| formula | space group | system | functional | result |
|---|---|---|---|---|
| BaMgAsF | P4/nmm | using the BaMgPF cell parameters | DFT-r2SCAN | mean NN distance 2.638 Å; As-site bond length averaged over the 4 nearest neighbours 2.653 Å |
| In3GaSe3S | R3m | +1.5% shear deformation between [1-100] and [0001] | r2SCAN+D3(BJ) | mean NN distance 2.568 Å; shortest center-to-vertex distance in the Ga coordination polyhedron 2.509 Å; maximum first-shell bond length around gallium 2.613 Å |
| rock-salt KCl | Fm-3m | on the lattice of TlCl | DFT-PBEsol | mean NN distance 3.164 Å; K-site bond length averaged over the 6 nearest neighbours 3.164 Å |
| YNbO4 | I4_1/amd | +1.5% shear deformation between [100] and [001] | DFT-r2SCAN | mean NN distance 1.914 Å; shortest center-to-vertex distance in the O coordination polyhedron 1.837 Å; maximum first-shell bond length around oxygen 1.848 Å |
| Hg4ZnSe2Te3 | Imm2 | +4.5% shear deformation between [001] and [010] | DFT-r2SCAN | mean NN distance 2.701 Å; shortest center-to-vertex distance in the Te coordination polyhedron 2.644 Å; maximum first-shell bond length around tellurium 2.852 Å |
| SrCuZnGa2 | I-4m2 | using the SrAuZnGa2 cell parameters | DFT-r2SCAN | mean NN distance 2.731 Å; Cu-site bond length averaged over the 4 nearest neighbours 2.561 Å |
| GeIn2Te4 | R-3m | on the lattice of GeBi2Te4 | r2SCAN+rVV10 | mean NN distance 2.933 Å; In-site bond length averaged over the 6 nearest neighbours 3.051 Å |
| Mg2Cd3S2Se3 | R3m | using the Mg2Zn3S2Se3 cell parameters | DFT-r2SCAN | mean NN distance 2.426 Å; Cd-site bond length averaged over the 4 nearest neighbours 2.490 Å |
| Nb2Cu | P2_1/m | using the V2Cu cell parameters | DFT-r2SCAN | mean NN distance 2.444 Å; Nb-site bond length averaged over the 14 nearest neighbours 2.744 Å |
| Pd7Ga | Fm-3m | using the Pd7Sn cell parameters | DFT-r2SCAN | mean NN distance 2.796 Å; Ga-site bond length averaged over the 12 nearest neighbours 2.796 Å |
| Ga2BP3 | P3m1 | -2.25% biaxial strain in the (0001) plane, other dimensions held | DFT-r2SCAN | mean NN distance 2.136 Å; shortest center-to-vertex distance in the P coordination polyhedron 1.952 Å; maximum first-shell bond length around phosphorus 2.328 Å |
| RaAu2Br6 | Immm | using the RaAu2Cl6 cell parameters | DFT-PBEsol | mean NN distance 2.505 Å; mean first-shell distance ⟨R⟩ for the Br site 2.474 Å |
| MnZn3Te4 | P-42m | +1.6% equibiaxial strain in (110), other strain components zero | DFT-HSE06 | mean NN distance 2.703 Å; shortest center-to-vertex distance in the Zn coordination polyhedron 2.694 Å; maximum first-shell bond length around zinc 2.706 Å |
| KAuO2 | Cmcm | +1.5% equibiaxial strain in (001), other strain components zero | DFT-r2SCAN | mean NN distance 2.185 Å; shortest center-to-vertex distance in the O coordination polyhedron 2.009 Å; maximum first-shell bond length around oxygen 2.013 Å |
| VC2 | P6/mmm | using the VB2 cell parameters | DFT-r2SCAN | mean NN distance 1.912 Å; C-site bond length averaged over the 3 nearest neighbours 1.724 Å |
| MnBeZn2O4 | I-42m | using the MgBeZn2O4 cell parameters | DFT-HSE06 | mean NN distance 1.774 Å; Mn-site bond length averaged over the 4 nearest neighbours 2.033 Å |
| NbCuNi6 | Cmmm | -3% equibiaxial strain in (001), other strain components zero | DFT-r2SCAN | mean NN distance 2.442 Å; shortest center-to-vertex distance in the Nb coordination polyhedron 2.473 Å; maximum first-shell bond length around niobium 2.552 Å |
| N | P63/mmc | +4.5% uniaxial strain along [11-20], other dimensions held | HSE06+D3 | mean NN distance 1.102 Å; shortest center-to-vertex distance in the N coordination polyhedron 1.102 Å; maximum first-shell bond length around nitrogen 1.102 Å |
| GaNbO4 | C2/m | +4.5% biaxial strain in the (010) plane, other dimensions held | DFT-HSE06 | mean NN distance 1.902 Å; shortest center-to-vertex distance in the Ga coordination polyhedron 1.971 Å; maximum first-shell bond length around gallium 2.284 Å |
| ScNbO4 | C2/m | +2.4% equibiaxial strain in (001), other strain components zero | DFT-HSE06 | mean NN distance 1.944 Å; shortest center-to-vertex distance in the Nb coordination polyhedron 1.793 Å; maximum first-shell bond length around niobium 2.316 Å |
| NaCd2InSe3S | Cm | using the NaCd2GaSe3S cell parameters | DFT-r2SCAN | mean NN distance 2.526 Å; In-site bond length averaged over the 4 nearest neighbours 2.525 Å |
| RbReCl6 | R-3 | +1% equibiaxial strain in (10-10), other strain components zero | DFT-r2SCAN | mean NN distance 2.472 Å; shortest center-to-vertex distance in the Rb coordination polyhedron 3.534 Å; maximum first-shell bond length around rubidium 3.674 Å |
| Sc2CF2 | R-3m | +2.25% equibiaxial strain in (0001), other strain components zero | HSE06+D3 | mean NN distance 2.237 Å; shortest center-to-vertex distance in the C coordination polyhedron 2.294 Å; maximum first-shell bond length around carbon 2.294 Å |
| Ga2Al2AsBi3 | P3m1 | on the lattice of Ga2Al2AsSb3 | DFT-r2SCAN | mean NN distance 2.580 Å; Bi-site bond length averaged over the 4 nearest neighbours 2.656 Å |